DFT results

- (2×1)-reconstructed Si(100) surface with each dimer atom capped by one F, reacted AlMe2(OiPr) (turned into C5H13AlFO (with F from the slab, on Si)), at a coverage of 0.85/nm²: r2SCAN on r2SCAN+rVV10 geometries (remark: other products may be lower) shift of the vacuum level by the adsorbate (relative to the adsorbate-free surface) -0.97 eV
- perovskite phase of LaAlO3, C2/m phase, (111) film, biaxial strain of -2%, a ≤ b ≤ c in pseudocubic notation: PBEsol on r2SCAN+rVV10 geometries (remark: not checked against measurements; its symmetry isn't settled) mean Born effective charge of La along a 4.41 e, mean Born effective charge of La along b 4.49 e, mean Born effective charge of La along c 4.49 e, mean Born effective charge of Al along a 2.90 e, mean Born effective charge of Al along b 2.89 e, mean Born effective charge of Al along c 2.89 e
- conversion of cyclic BBB to open-chain BBB (both adsorbed) on Ir(211): rev-vdW-DF2 (remark: this method missed its lab check; no saddle, as the path falls straight to the products; the top lies below the separated reactants or products) energy of the proposed path's top above the adsorbed reactant -0.04 eV
- L12 Al3Lu (space group Pm-3m), r2SCAN structure: HSE06 + Boltzmann transport with a constant mean free path (remark: the same calculation in r2SCAN missed its lab check) ordinary weak-field Hall coefficient at 295 K (negative if electron-like) -1.19 ×10⁻¹⁰ m³/C
- α-AlF3, (11-20) surface, reaction Al* + F* + CH4(g) → Al(CH3)* + HF(g) at a top Al atom (originally bonded to 5 F), periodic surface cell, 1.39 nm² in area: ωB97M-V//r2SCAN+rVV10 (remark: not checked against measurements) reaction energy of the ligand's uptake 1.78 eV
- elementary step CH3CHCH2* → CH2CHCH2* + H* on the Ni-terminated (100) surface of δ-Ni2Si (axes b < a < c): harmonic transition-state theory on optB88-vdW//rev-vdW-DF2 (remark: the same calculation in rev-vdW-DF2 missed its lab check on barriers) log10 of the forward rate constant in s⁻¹ (200 °C) 5.6, log10 of the forward rate constant in s⁻¹ (300 °C) 6.8, log10 of the forward rate constant in s⁻¹ (400 °C) 7.6, log10 of the backward rate constant in s⁻¹ (300 °C, per site at unit coverages) 8.6, log10 of the reaction probability per collision from the gas (300 °C) 0.0
- a-SiO2 slab with 4.1 surface OH per nm², reaction [CH3O3S]* + Mo(CO)6 → [CH3O3S]Mo(CO)5* + CO at a full inhibitor layer of methanesulfonic acid (bound by MeSO3H + OH* → CH3SO3* + H2O; 3.4 per nm²), surface cell area 1.45 nm², p = 10 Pa: transition-state theory on ωB97M-V//r2SCAN+rVV10 (remark: not checked against measurements; one patch of a glass that a learned potential made; the slab has a lower form; with estimated vibrations) Arrhenius activation energy of the reaction from the adsorbed state (250 °C) 1.43 eV, log10 of the rate constant of the reaction from the adsorbed state in s⁻¹ (250 °C) -0.9, log10 of the reverse rate constant in s⁻¹ (250 °C) 7.4, Arrhenius activation energy of desorption of the gaseous product (250 °C) 0.10 eV, log10 of the rate constant of desorption of the gaseous product in s⁻¹ (250 °C) 12.6, log10 of the reaction probability per collision (250 °C) -11.8
- gas-phase dissociative electron attachment e⁻ + Y(iPr-fmd)2 → Y(iPr-fmd) + iPr-fmd⁻, iPr-fmd: N,N'-diisopropylformamidinato: r2SCAN-D4//ωB97X-D3(BJ) (remark: not checked against measurements) thermochemical threshold energy at 0 K 2.97 eV
- reaction Ru(cymene)(tmm)(g) + 14 NH3(g) → Ru(s) + 14 HCN(g) + 24 H2(g), cymene: p-cymene, tmm: trimethylenemethane: rev-vdW-DF2 (remark: this method missed its lab check, putting depositions too far uphill) electronic reaction energy 30.58 eV, reaction free energy with each gas at 1 bar (200 °C) 10.32 eV, reaction free energy with each gas at 1 bar (300 °C) 7.25 eV, reaction free energy with each gas at 1 bar (400 °C) 4.12 eV
- HfN (space group Fm-3m), randomly placed B atoms on N sites, 2.9 per 100 lattice sites, or 6% of the N sites: PBEsol density 13.9 g/cm³, volume change from the perfect crystal with as many sites (uncertain by 0.5 points or more) 1.2 %
- Pd3B (space group No. 62), relaxed using the r2SCAN functional, c the shortest axis and b the longest: HSE06 + Boltzmann transport with a constant relaxation time (remark: the same calculation in r2SCAN missed its lab check on Hall coefficients for a constant mean free path) ordinary weak-field Hall coefficient at 295 K (negative if electron-like) (field along a) 0.578 ×10⁻¹⁰ m³/C, ordinary weak-field Hall coefficient at 295 K (negative if electron-like) (field along b) 0.596 ×10⁻¹⁰ m³/C, ordinary weak-field Hall coefficient at 295 K (negative if electron-like) (field along c) -4.59 ×10⁻¹⁰ m³/C, ordinary weak-field Hall coefficient at 295 K (negative if electron-like) (averaged over directions) -1.14 ×10⁻¹⁰ m³/C
- CHF3 adsorbate on a hydroxylated α-Al2O3(0001) surface with a bridging OH coverage of 15.3 per nm², molecular adsorption, coverage 0.73 nm⁻²: r2SCAN+rVV10 (remark: not checked against measurements) adsorption energy (negative if bound) -0.41 eV
- adsorbate-free Mo(110), C atom (in CH3; bonded to 3 H, and to 3 Mo of the surface; one of 2 alike) of reacted InMe3 (split into CH3In (on Mo) and 2 × CH3 (on Mo)), at a coverage of 0.89/nm²: PBEsol ΔSCF on r2SCAN+rVV10 geometries (remark: its lab check passed, but had no case like this; other products may be lower) core-level C 1s binding energy (from the Fermi level, calibrated to one measured line) 284.30 eV
- gas-phase reaction [HfCl4]2 → 2 HfCl4: a collision-limit estimate on ωB97M-V//PBE0-D3(BJ) (remark: not checked against measurements; at the collision or kT/h limit) log10 of an upper bound on the high-pressure rate constant in s⁻¹ (200 °C) 13.0
- gas-phase reaction MoCl5 + H2O → MoCl4(OH) + HCl: CCSD(T)//PBE0-D3(BJ) (remark: not checked against measurements; the barrier from the reactants' complex may be much higher) activation enthalpy at 298 K (one step, from separated reactants) 18.8 kJ/mol
- CF2/hydroxylated m-ZrO2(-111), bridging OH density 4.5 nm⁻², molecular adsorption, coverage 0.75 nm⁻²: RPA@PBEsol//r2SCAN+rVV10 (remark: not checked against measurements; at best metastable, as a reacted form is lower in r2SCAN+rVV10) adsorption energy (negative if bound) -1.37 eV
- clean tungsten (110) surface, reaction HfCp(NMe2)3 → Hf(C5H5)(NMe2)2* + NMe2* (HfCp(NMe2)3 = (cyclopentadienyl)tris(dimethylamido)hafnium) at a full inhibitor layer of butanoic acid (bound by nPrCOOH → C4H7O* + O* + ½ H2; 4.0 per nm²), 1.48 nm² of surface per supercell: r2SCAN+rVV10 (remark: not checked against measurements; from a constrained structure, not a true saddle) transition-state energy (relative to the separated reactants) 2.52 eV, activation barrier (from the adsorbed state) 3.55 eV, shift of the transition-state energy by the inhibitor (inhibited less uninhibited surface, each at its best site) 5.48 eV
- tungsten disilicide (space group No. 139), Si self-interstitial (Si(i)): r2SCAN + dilute-defect thermodynamics (remark: not checked against measurements; may not be converged with the cell's size) effective formation energy at low temperature (stoichiometric crystal) 6.11 eV
- hydroxylated monoclinic HfO2(-111), with 2.3 terminal OH and 2.3 bridging OH per nm², band of the bend of OH bonded to Hf (mixed with the torsion of OH bonded to Hf; 2 modes per cell) at the reacting site before the step Mo(CO)6 → Mo(CO)5* + CO, 1.3 nm² cell: r2SCAN+rVV10 (remark: less sure, as it couples to atoms that were held) share of the named motion in the band 77 %
- intralayer Fe interstitial in free-standing monolayer 2H-WS2: HSE06 (remark: the same atoms are lower as another defect; such sites, shapes and spins missed their lab check) distance from the Fe atom to its nearest neighbour, S (charge 0) 2.14 Å, Bader charge of the Fe atom (charge 0) 0.47 e, net spin moment (charge -1) 1 μB, distance from the Fe atom to its nearest neighbour, S (charge -1) 2.12 Å, Bader charge of the Fe atom (charge -1) 0.50 e
- non-crystalline InGaZnO4 formed by cooling at 3 kelvin per picosecond, In atom (with a share of the trapped electrons; neighbours O at 2.16, 2.26 and 2.43 Å; nearest metal Zn at 2.92 Å; 3.52 Å from the defect) at interstitial H (charge -1; as a hydroxyl; nearest metals Ga at 2.4 Å, In at 2.7 Å, Ga at 2.7 Å, In at 2.9 Å and Ga at 3.2 Å): r2SCAN ΔSCF (remark: not checked against measurements; a learned potential made the glass; it may ionize in a larger cell; metals trap two of the electrons, and in HSE06 such forms are almost never as stable as charge +1; without the cell's charged background, about 0.2 eV higher per unit of positive charge) core-level In 3d binding-energy shift (relative to its element's mean in the defect-free film) -0.47 eV
- clean copper (111) surface, RuO4 adsorbed on a full inhibitor layer of 1,2,4-triazole (bound by triazole → C2H2N3* + ½ H2; 5.4 per nm²), 1.48 nm² of surface per supercell: transition-state theory on optB88-vdW//r2SCAN+rVV10 (remark: not checked against measurements; it binds more strongly between the inhibitors; with estimated vibrations) Arrhenius activation energy of molecular desorption (250 °C) 0.43 eV, log10 of the rate constant of molecular desorption in s⁻¹ (150 °C) 10.3, log10 of the rate constant of molecular desorption in s⁻¹ (250 °C) 11.3, log10 of the rate constant of molecular desorption in s⁻¹ (350 °C) 11.9
- Pb2ZrTiO6 (space group R3m), Mo on Pb's site, on the 3a site with 9 O neighbours at a mean 2.77 Å: G0W0@r2SCAN + r2SCAN relaxation energies (remark: a lower state may be missing; less sure for a partly filled d or f shell; the carriers may be the host's own; a charge may not be stable; the host's gap is unsure; not converged with the cell's size; not checked against measurements) transition level above valence band (-3/-4) 3.58 eV
- YPd2Si2 (space group No. 139): RPBE + Boltzmann transport (remark: the same calculation in r2SCAN missed its lab check) electron mean free path at 295 K, as ρλ over the phonon-limited resistivity (along a) 6.70 nm, electron mean free path at 295 K, as ρλ over the phonon-limited resistivity (along c) 8.26 nm, current-weighted electron mean free path at 295 K (along a) 7.68 nm, current-weighted electron mean free path at 295 K (along c) 8.83 nm